DFT results

- TiHf2CN2 (I4/mmm): DFT (r2SCAN) phonon contribution to the basal-plane electrical resistivity at 300 K 11.32 μΩ-cm, phonon-limited electrical resistivity ρ_c at 300 K 36.69 μΩ-cm, total EPC strength λ 0.457, electron mean free path at 300 K 7.284 nm